First-principles data

1. clean Pt(111) surface, surface Pt atom (bonded to 9 Pt, and to Si of the adsorbate; 0.2 Å above the adsorbate-free surface's top heavy atom) beside the adsorbed product of the step SiMe3(NMe2) → SiMe3* + NMe2*, coverage = 0.94/nm2: r2SCAN ΔSCF on r2SCAN+rVV10 geometries (remark: its lab check passed, but had no case like this; the program warned about the relaxation's electronic state; the product may have lower forms) Pt 4f7/2 core-level binding energy relative to E_F (calibrated against one experimental peak) 71.45 eV, Pt 4f7/2 relative binding energy (substrate line set to zero) 0.39 eV, Pt 4f7/2 CLS in the initial-state approximation, relative to the substrate peak -0.09 eV, final-state contribution to the Pt 4f7/2 core-level shift relative to the substrate peak 0.48 eV
2. bare RuAl(110), Pt atom (in C8H12Pt; bonded to 3 C, and to Al and 2 Ru of the surface) of reacted Pt(MeCp)Me3 (split into C8H12Pt (on Al and Ru), CH3 (on Al and Ru) and H (on Ru)), coverage 1.00 per nm²: r2SCAN ΔSCF on r2SCAN+rVV10 geometries (remark: its lab check passed, but had no case like this; its calibration, in a metal, may not carry over; other products may be lower; less sure for a transition metal in a compound) Pt 4f7/2 core-level binding energy relative to E_F (calibrated against one experimental peak) 72.20 eV
3. bare Mo(110), Pt atom (in C8H13Pt; bonded to 3 C, and to 3 Mo of the surface) of the adsorbed product of the step Pt(MeCp)Me3 → Pt(MeCp)Me2* + Me*, coverage 0.89 per nm²: RPBE ΔSCF on r2SCAN+rVV10 geometries (remark: its lab check passed, but had no case like this; its calibration, in a metal, may not carry over; the product may have lower forms; less sure for a transition metal in a compound) Pt 4f7/2 core-level binding energy relative to E_F (calibrated against one experimental peak) 72.09 eV
4. clean Si(100)-p(2×2) with buckled dimers, Pt atom (in C2H6Pt; bonded to 2 C, and to 2 Si of the surface) of reacted Pt(MeCp)Me3 (split into C8H13Pt (on Si) and CH3 (on Si)), coverage = 0.85/nm2: PBEsol ΔSCF on r2SCAN+rVV10 geometries (remark: its lab check passed, but had no case like this; its calibration, in a metal, may not carry over; other products may be lower; less sure for a transition metal in a compound) Pt 4f7/2 binding energy (referenced to the vacuum level of the adsorbate-free surface, calibrated to one measured line) 77.42 eV
5. bare Ir(111), Pt atom (in C8H13Pt; bonded to 4 C, and to 3 Ir of the surface) of the adsorbed product of the step Pt(MeCp)Me3 → Pt(MeCp)Me2* + Me*, coverage 0.98 per nm²: PBEsol ΔSCF on r2SCAN+rVV10 geometries (remark: its lab check passed, but had no case like this; its calibration, in a metal, may not carry over; the product may have lower forms; less sure for a transition metal in a compound) Pt 4f7/2 core-level binding energy relative to E_F (calibrated against one experimental peak) 71.91 eV
6. clean Ru(0001) surface, Pt atom (in C2H6Pt; bonded to 2 C, and to 3 Ru of the surface) of reacted Pt(MeCp)Me3 (split into C2H6Pt (on Ru), C6H7 (on Ru) and CH3 (on Ru)), coverage = 0.99/nm2: r2SCAN ΔSCF on r2SCAN+rVV10 geometries (remark: its lab check passed, but had no case like this; its calibration, in a metal, may not carry over; other products may be lower; less sure for a transition metal in a compound) Pt 4f7/2 core-level binding energy relative to E_F (calibrated against one experimental peak) 71.84 eV
7. bare, unpassivated NiSi(010) (space group No. 62, Pnma setting, b shortest), Pt atom (bonded to 4 C, and to Si of the surface) of intact adsorbed Pt(MeCp)Me3, coverage = 0.89/nm2: PBEsol ΔSCF on r2SCAN+rVV10 geometries (remark: its lab check passed, but had no case like this; the thin slab distorts; the surface is metastable, as it has a lower form; partly dissociated, with a bond stretched by over 18%; its calibration, in a metal, may not carry over; at best metastable, as a reacted form is lower; less sure for a transition metal in a compound) Pt 4f7/2 core-level binding energy relative to E_F (calibrated against one experimental peak) 72.71 eV
8. clean CoSi2(111) surface with Si–Co–Si trilayer termination, Pt atom (bonded to 8 C) of intact adsorbed Pt(MeCp)Me3, coverage = 0.91/nm2: r2SCAN ΔSCF on r2SCAN+rVV10 geometries (remark: its lab check passed, but had no case like this; its calibration, in a metal, may not carry over; a charge-transfer final state, so the main line may lie higher; less sure for a transition metal in a compound) Pt 4f7/2 core-level binding energy relative to E_F (calibrated against one experimental peak) 73.59 eV